First-principles data

VTa3Ba4O12 (space group Im-3m) by r2SCAN+U (remark: metallic, and in good metals electrons carry most of the heat) → bulk over shear modulus 1.64, longitudinal sound speed 6.04 km/s, transverse sound speed 3.51 km/s, mean sound speed 3.89 km/s, Debye temperature 484 K, minimum lattice thermal conductivity 1.3 W/(m K)
Tl-1212 Cu2YBa2TlO7 by r2SCAN → bulk over shear modulus 1.94, longitudinal sound speed 5.18 km/s, transverse sound speed 2.86 km/s, mean sound speed 3.19 km/s, Debye temperature 392 K, minimum lattice thermal conductivity 1.0 W/(m K)
Bi2NbTi5 (space group I4/mmm) by r2SCAN (remark: metallic, and in good metals electrons carry most of the heat) → bulk over shear modulus 2.03, longitudinal sound speed 4.79 km/s, transverse sound speed 2.62 km/s, mean sound speed 2.92 km/s, Debye temperature 326 K, minimum lattice thermal conductivity 0.79 W/(m K)
La3Ta2N5Se2 (space group I4/mmm) by r2SCAN → bulk over shear modulus 1.71, longitudinal sound speed 5.20 km/s, transverse sound speed 2.98 km/s, mean sound speed 3.31 km/s, Debye temperature 384 K, minimum lattice thermal conductivity 0.94 W/(m K)
IrCaP (space group P213) by r2SCAN (remark: metallic, and in good metals electrons carry most of the heat) → bulk over shear modulus 3.81, longitudinal sound speed 4.54 km/s, transverse sound speed 2.00 km/s, mean sound speed 2.26 km/s, Debye temperature 249 K, minimum lattice thermal conductivity 0.65 W/(m K)
La2Pd4GeSi3 (space group P-4m2) by r2SCAN (remark: metallic, and in good metals electrons carry most of the heat) → bulk over shear modulus 2.66, longitudinal sound speed 4.95 km/s, transverse sound speed 2.48 km/s, mean sound speed 2.78 km/s, Debye temperature 312 K, minimum lattice thermal conductivity 0.78 W/(m K)
Pd3Ca2Si2 (space group C2/m) by r2SCAN (remark: metallic, and in good metals electrons carry most of the heat) → bulk over shear modulus 1.99, longitudinal sound speed 4.67 km/s, transverse sound speed 2.56 km/s, mean sound speed 2.86 km/s, Debye temperature 318 K, minimum lattice thermal conductivity 0.76 W/(m K)
black elemental phosphorus (space group Cmce) by r2SCAN+rVV10 → bulk over shear modulus 1.55, longitudinal sound speed 4.98 km/s, transverse sound speed 2.94 km/s, mean sound speed 3.25 km/s, Debye temperature 359 K, minimum lattice thermal conductivity 0.83 W/(m K); vs lab value: Debye temperature = 400 K (black)
Al3SmPb2O8 (space group Pn-3m) by r2SCAN → bulk over shear modulus 2.13, longitudinal sound speed 5.42 km/s, transverse sound speed 2.91 km/s, mean sound speed 3.25 km/s, Debye temperature 390 K, minimum lattice thermal conductivity 1.0 W/(m K)
K2SmMoO8P (space group Ibca) by r2SCAN → bulk over shear modulus 2.40, longitudinal sound speed 4.82 km/s, transverse sound speed 2.49 km/s, mean sound speed 2.79 km/s, Debye temperature 327 K, minimum lattice thermal conductivity 0.84 W/(m K)
PdGdSb (space group P63mc) by r2SCAN (remark: metallic, and in good metals electrons carry most of the heat) → bulk over shear modulus 2.12, longitudinal sound speed 4.00 km/s, transverse sound speed 2.15 km/s, mean sound speed 2.40 km/s, Debye temperature 252 K, minimum lattice thermal conductivity 0.57 W/(m K)
InAuO2 (space group R-3m) by r2SCAN → bulk over shear modulus 3.91, longitudinal sound speed 4.41 km/s, transverse sound speed 1.93 km/s, mean sound speed 2.17 km/s, Debye temperature 264 K, minimum lattice thermal conductivity 0.76 W/(m K)
AlPtPdLa (space group R3m) by r2SCAN (remark: metallic, and in good metals electrons carry most of the heat) → bulk over shear modulus 3.13, longitudinal sound speed 3.92 km/s, transverse sound speed 1.85 km/s, mean sound speed 2.09 km/s, Debye temperature 225 K, minimum lattice thermal conductivity 0.56 W/(m K)
Co2NiO6 (space group C2/m) by r2SCAN+U+rVV10 → bulk over shear modulus 1.74, longitudinal sound speed 5.35 km/s, transverse sound speed 3.05 km/s, mean sound speed 3.39 km/s, Debye temperature 471 K, minimum lattice thermal conductivity 1.4 W/(m K)
Ce3NaGeS7 (space group P63) by r2SCAN → bulk over shear modulus 1.87, longitudinal sound speed 4.90 km/s, transverse sound speed 2.74 km/s, mean sound speed 3.05 km/s, Debye temperature 321 K, minimum lattice thermal conductivity 0.72 W/(m K)
LiInI4 (space group P21/c) by r2SCAN+rVV10 → bulk over shear modulus 1.66, longitudinal sound speed 2.15 km/s, transverse sound speed 1.24 km/s, mean sound speed 1.38 km/s, Debye temperature 122 K, minimum lattice thermal conductivity 0.23 W/(m K)
Ga4BaSb2O12 (space group I4/m) by r2SCAN → bulk over shear modulus 4.12, longitudinal sound speed 5.70 km/s, transverse sound speed 2.44 km/s, mean sound speed 2.76 km/s, Debye temperature 358 K, minimum lattice thermal conductivity 1.1 W/(m K)
C2H4LiO5P (space group P21/c) by r2SCAN+rVV10 → bulk over shear modulus 2.28, longitudinal sound speed 4.94 km/s, transverse sound speed 2.60 km/s, mean sound speed 2.90 km/s, Debye temperature 410 K, minimum lattice thermal conductivity 1.3 W/(m K)
Ru6Zr5Y (space group Cmmm) by r2SCAN (remark: metallic, and in good metals electrons carry most of the heat) → bulk over shear modulus 2.15, longitudinal sound speed 5.65 km/s, transverse sound speed 3.03 km/s, mean sound speed 3.38 km/s, Debye temperature 387 K, minimum lattice thermal conductivity 0.96 W/(m K)
RuCoP (space group Pnma) by r2SCAN (remark: metallic, and in good metals electrons carry most of the heat) → bulk over shear modulus 2.25, longitudinal sound speed 6.67 km/s, transverse sound speed 3.52 km/s, mean sound speed 3.94 km/s, Debye temperature 518 K, minimum lattice thermal conductivity 1.5 W/(m K)
In5CuSe8 (space group C2) by r2SCAN+rVV10 → bulk over shear modulus 2.00, longitudinal sound speed 3.30 km/s, transverse sound speed 1.81 km/s, mean sound speed 2.02 km/s, Debye temperature 199 K, minimum lattice thermal conductivity 0.42 W/(m K)
Bi2CoSbO8 (space group Cmmm) by r2SCAN+U (remark: metallic, and in good metals electrons carry most of the heat) → bulk over shear modulus 2.30, longitudinal sound speed 5.74 km/s, transverse sound speed 3.01 km/s, mean sound speed 3.37 km/s, Debye temperature 428 K, minimum lattice thermal conductivity 1.2 W/(m K)
FeMnB3 (space group Cmcm) by r2SCAN (remark: metallic, and in good metals electrons carry most of the heat) → bulk over shear modulus 1.31, longitudinal sound speed 8.64 km/s, transverse sound speed 5.31 km/s, mean sound speed 5.86 km/s, Debye temperature 877 K, minimum lattice thermal conductivity 2.7 W/(m K)
SrBa5O6 (space group C2/m) by r2SCAN → bulk over shear modulus 1.96, longitudinal sound speed 4.72 km/s, transverse sound speed 2.60 km/s, mean sound speed 2.89 km/s, Debye temperature 314 K, minimum lattice thermal conductivity 0.73 W/(m K)
RuLa5Ge2 (space group Pbam) by r2SCAN (remark: metallic, and in good metals electrons carry most of the heat) → bulk over shear modulus 2.16, longitudinal sound speed 3.56 km/s, transverse sound speed 1.91 km/s, mean sound speed 2.13 km/s, Debye temperature 206 K, minimum lattice thermal conductivity 0.44 W/(m K)
HfNbO4 (space group I41md) by r2SCAN → bulk over shear modulus 2.69, longitudinal sound speed 6.77 km/s, transverse sound speed 3.37 km/s, mean sound speed 3.78 km/s, Debye temperature 488 K, minimum lattice thermal conductivity 1.4 W/(m K)
CaNiZn4 (space group Pmma) by r2SCAN (remark: metallic, and in good metals electrons carry most of the heat) → bulk over shear modulus 2.58, longitudinal sound speed 4.16 km/s, transverse sound speed 2.10 km/s, mean sound speed 2.36 km/s, Debye temperature 275 K, minimum lattice thermal conductivity 0.71 W/(m K)
Ag3AuTe2 (space group P-1) by r2SCAN+rVV10 (remark: metallic, and in good metals electrons carry most of the heat) → bulk over shear modulus 2.53, longitudinal sound speed 2.36 km/s, transverse sound speed 1.20 km/s, mean sound speed 1.34 km/s, Debye temperature 140 K, minimum lattice thermal conductivity 0.32 W/(m K)
CuLa3O6 (space group Cmc21) by r2SCAN → bulk over shear modulus 3.00, longitudinal sound speed 5.26 km/s, transverse sound speed 2.53 km/s, mean sound speed 2.84 km/s, Debye temperature 337 K, minimum lattice thermal conductivity 0.91 W/(m K)
Y3Pd2Zn4 (space group C2/m) by r2SCAN (remark: metallic, and in good metals electrons carry most of the heat) → bulk over shear modulus 3.33, longitudinal sound speed 4.03 km/s, transverse sound speed 1.86 km/s, mean sound speed 2.10 km/s, Debye temperature 231 K, minimum lattice thermal conductivity 0.59 W/(m K)
Ga3Pd4La2Si (space group P-4m2) by r2SCAN (remark: metallic, and in good metals electrons carry most of the heat) → bulk over shear modulus 4.72, longitudinal sound speed 4.20 km/s, transverse sound speed 1.71 km/s, mean sound speed 1.93 km/s, Debye temperature 215 K, minimum lattice thermal conductivity 0.59 W/(m K)
BaMnSnS4 (space group Fdd2) by r2SCAN+rVV10 → bulk over shear modulus 2.17, longitudinal sound speed 3.94 km/s, transverse sound speed 2.10 km/s, mean sound speed 2.35 km/s, Debye temperature 233 K, minimum lattice thermal conductivity 0.50 W/(m K)